Q: What does scalar-relativistic CCSD(T) give for an isolated system of one neutral selenium atom and one neutral antimony atom (lowest electronic state found, relative to the separated-atom limit) (remark: not checked against measurements)?
A: The potential energy of interaction with the atoms 2.2 Å apart is -2.623 eV.

Q: What does scalar-relativistic Hartree-Fock give for an isolated pair of neutral Xe and W atoms (lowest electronic state found, relative to the separate atoms) (remark: not checked against measurements; lacks spin-orbit coupling, which matters here)?
A: The potential energy of interaction with the atoms 3.25 Å apart is 0.301 eV.